HSE06 gives a regular Si–Si bond with an extra F near the interface of SiO2 on Si0.75Ge0.25(001) strained to the silicon lattice (1.5 Å from interface 1 on the Si0.75Ge0.25 side) (remark: one site in one model; the passivant doesn't stay bonded at the defect; the defect moves or rebonds away from this site; not checked against measurements) an Eb (>0 bound) vs. interstitial F at 8.4 Å in Si0.75Ge0.25, EF = E_VBM(Si0.75Ge0.25) of 1.35 eV.